With AM05, we obtain for MgCd2WO6 in R3, No. 146 (+1.5% [0001]/[11-20] shear strain) a calculated smallest direct gap of 2.501 eV.
Calculations on ZnGeO3 in Amm2, No. 38 (uniaxially strained by +0.8% along [010]) with r2SCANh yield a calculated smallest direct gap of 3.002 eV.